Computed values

According to LAK ΔSCF on r2SCAN geometries, a Zn atom (with a share of the trapped electrons; neighbours O at 1.96, 2.10 and 2.13 Å; nearest metal Ga at 2.59 Å; 1.66 Å from the defect) at an O vacancy (charge 0; the missing O was bonded to 2 Ga and 1 Zn; nearest metals Ga at 1.6 Å, Zn at 1.7 Å, Ga at 2.8 Å, Zn at 3.0 Å and Ga at 3.2 Å) in gallium zinc oxide (amorphous, 1 Ga per 1 Zn) (remark: not checked against measurements; a learned potential made the glass) has a Zn 2p BE shift vs. mean Zn BE of the defect-free film of 0.02 eV.
At the LAK ΔSCF on r2SCAN geometries level, a Zn atom (neighbours O at 1.90, 1.92 and 2.15 Å; H at 1.70 Å; nearest metal In at 2.88 Å; 1.7 Å from the defect) at an O vacancy holding one H (charge -1; as H on metal; the missing O was bonded to 3 In and 1 Zn; nearest metals Zn at 1.7 Å, In at 1.9 Å, In at 2.0 Å, In at 2.4 Å and Ga at 3.7 Å) in amorphous InGaZnO_x (In/Ga/Zn molar ratio 2/1/1) (remark: not checked against measurements; a learned potential made the glass; it may ionize in a larger cell; metals trap two of the electrons, and in HSE06 such forms are almost never as stable as charge +1; without the cell's charged background, about 0.2 eV higher per unit of positive charge) shows a Zn 2p BE shift vs. mean Zn BE of the defect-free film of -0.10 eV.
At the HSE06 ΔSCF on r2SCAN geometries level, a Zn atom (with a share of the trapped electrons; neighbours O at 1.95, 2.01 and 2.04 Å; nearest metal In at 2.60 Å; 4.8 Å from the defect) at interstitial H (charge -1; as a hydroxyl; nearest metals Ga at 2.5 Å, Zn at 2.7 Å, Ga at 2.8 Å, Zn at 2.9 Å and In at 2.9 Å) in amorphous In-Ga-Zn oxide (In:Ga:Zn = 1:3:6) (remark: not checked against measurements; a learned potential made the glass; metals trap two of the electrons, and in HSE06 such forms are almost never as stable as charge +1; includes a lasting rearrangement of the glass; without the cell's charged background, about 0.2 eV higher per unit of positive charge) shows a Zn 2p BE shift vs. mean Zn BE of the defect-free film of -0.02 eV.
According to HSE06 ΔSCF on r2SCAN geometries, a Zn atom (neighbours O at 1.88, 1.89 and 1.90 Å; nearest metal Zn at 2.74 Å; 2.22 Å from the defect) at an O vacancy (charge +2; the missing O was bonded to 1 In and 3 Zn; nearest metals Zn at 2.2 Å, Zn at 2.2 Å, In at 2.6 Å, Zn at 2.6 Å and Zn at 3.5 Å) in indium zinc oxide (amorphous, 1 In per 3 Zn) (remark: not checked against measurements; a learned potential made the glass; without the cell's charged background, about 0.2 eV higher per unit of positive charge) has a Zn 2p BE shift vs. mean Zn BE of the defect-free film of 0.87 eV.
According to LAK ΔSCF on r2SCAN geometries, a Zn atom (neighbours O at 1.93, 1.93 and 1.95 Å; H at 1.68 Å; nearest metal In at 3.15 Å; 1.68 Å from the defect) at interstitial H (charge -1; as H on metal; nearest metals Zn at 1.7 Å, In at 1.9 Å, Zn at 2.2 Å, Zn at 3.3 Å and In at 3.5 Å) in amorphous InGaZnO_x (In/Ga/Zn molar ratio 5/1/6) (remark: not checked against measurements; a learned potential made the glass; usually not the lowest form at this charge; without the cell's charged background, about 0.2 eV higher per unit of positive charge) has a Zn 2p BE shift vs. mean Zn BE of the defect-free film of -0.22 eV.
According to LAK ΔSCF on r2SCAN geometries, a Zn atom (neighbours O at 1.92, 1.94, 1.98 and 2.00 Å; nearest metal Zn at 2.88 Å; 2.71 Å from the defect) at interstitial H (charge +1; as a hydroxyl; nearest metals Zn at 2.3 Å, Zn at 2.5 Å, Zn at 2.5 Å, In at 2.6 Å and Zn at 2.7 Å) in amorphous In-Zn oxide (In:Zn = 1:2) (remark: not checked against measurements; a learned potential made the glass; without the cell's charged background, about 0.2 eV higher per unit of positive charge) has a Zn 2p BE shift vs. mean Zn BE of the defect-free film of 0.06 eV.
According to LAK ΔSCF on r2SCAN geometries, a Zn atom (with a share of the trapped electrons; neighbours O at 1.94, 2.05 and 2.06 Å; nearest metal Zn at 2.52 Å; 2.62 Å from the defect) at interstitial H (charge -1; as a hydroxyl; nearest metals Ga at 2.2 Å, Ga at 2.5 Å, Zn at 2.6 Å, Zn at 2.6 Å and Zn at 2.9 Å) in gallium zinc oxide (amorphous, 1 Ga per 5 Zn) (remark: not checked against measurements; a learned potential made the glass; it may ionize in a larger cell; metals trap two of the electrons, and in HSE06 such forms are almost never as stable as charge +1; without the cell's charged background, about 0.2 eV higher per unit of positive charge) has a Zn 2p BE shift vs. mean Zn BE of the defect-free film of -0.18 eV.
At the r2SCAN ΔSCF level, the metal atom (of those within 4 Å) whose 1s level changes most at an O vacancy (charge +2) in indium zinc oxide (amorphous, 1 In per 1 Zn) (remark: not checked against measurements; a learned potential made the glass; without the cell's charged background, about 0.2 eV higher per unit of positive charge; some sites include a lasting rearrangement of the glass) shows a Zn 2p ⟨ΔEb⟩ over 17 Zn sites (zero at the mean Zn binding energy of the film without defects) of 0.58 eV, a lower end of the range of Zn 2p binding-energy shifts ΔEb at 17 Zn sites (zero at the Zn mean of the film without defects) of -0.04 eV, an Eb(Zn 2p, highest of 17 Zn sites) − Eb(Zn 2p, defect-free film mean) of 1.08 eV, an average Zn 2p binding energy shift of the 7 Zn atoms coordinated by 3 O, with respect to the Zn average in the defect-free film of 0.81 eV and an average Zn 2p binding energy shift of the 10 Zn atoms coordinated by 4 O, with respect to the Zn average in the defect-free film of 0.42 eV.
According to r2SCAN ΔSCF, the metal atom (of those within 4 Å) whose 1s level changes most at an O vacancy (charge +2) in gallium zinc oxide (amorphous, 1 Ga per 2 Zn) (remark: not checked against measurements; a learned potential made the glass; without the cell's charged background, about 0.2 eV higher per unit of positive charge; most sites include a lasting rearrangement of the glass) has a Zn 2p ⟨ΔEb⟩ over 25 Zn sites (zero at the mean Zn binding energy of the film without defects) of 0.51 eV, a lower end of the range of Zn 2p binding-energy shifts ΔEb at 25 Zn sites (zero at the Zn mean of the film without defects) of -1.01 eV, an Eb(Zn 2p, highest of 25 Zn sites) − Eb(Zn 2p, defect-free film mean) of 1.09 eV, an average Zn 2p binding energy shift of the 14 Zn atoms coordinated by 3 O, with respect to the Zn average in the defect-free film of 0.73 eV and an average Zn 2p binding energy shift of the 11 Zn atoms coordinated by 4 O, with respect to the Zn average in the defect-free film of 0.23 eV.
At the HSE06 ΔSCF on r2SCAN geometries level, a Zn atom (with a share of the trapped electrons; neighbours O at 1.95 and 1.97 Å; nearest metal Zn at 2.36 Å; 2.09 Å from the defect) at an O vacancy (charge 0; the missing O was bonded to 1 In and 3 Zn; nearest metals Zn at 1.6 Å, Zn at 2.1 Å, Zn at 2.3 Å, In at 2.6 Å and Zn at 3.3 Å) in indium zinc oxide (amorphous, 1 In per 5 Zn) (remark: not checked against measurements; a learned potential made the glass) shows a Zn 2p BE shift vs. mean Zn BE of the defect-free film of 0.53 eV.
At the PBEsol ΔSCF on HSE06 geometries level, a Zn atom (bonded to 3 O at 1.89 to 2.01 Å and 1 N at 1.96 Å; bonded to the added N; 1.4 Å into the amorphous In3GaZn2O8 from the interface) at an O vacancy with added NH (charge 0; 0.1 Å into the amorphous In3GaZn2O8 from the interface) in a stack of amorphous HfO2 on amorphous In3GaZn2O8 (remark: atoms' shifts narrowly missed their lab check; one small model of the interface; a lower structure may be missing) shows a Zn 2p chemical shift relative to the same atom in the absence of the defect of -0.18 eV, an initial-state Zn 2p binding energy shift relative to the same atom in the defect-free structure of 0.00 eV and a screening part of the defect-induced Zn 2p core-level shift (same atom, with vs. without the defect) of -0.18 eV.
At the LAK ΔSCF on r2SCAN geometries level, a Zn atom (neighbours O at 1.89, 1.96 and 1.97 Å; H at 1.73 Å; nearest metal In at 2.98 Å; 1.73 Å from the defect) at interstitial H (charge -1; as H on metal; nearest metals Zn at 1.7 Å, In at 2.1 Å, In at 2.2 Å, In at 3.0 Å and In at 3.0 Å) in amorphous In-Zn oxide (In:Zn = 2:1) (remark: not checked against measurements; a learned potential made the glass; usually not the lowest form at this charge; without the cell's charged background, about 0.2 eV higher per unit of positive charge) shows a Zn 2p BE shift vs. mean Zn BE of the defect-free film of -0.07 eV.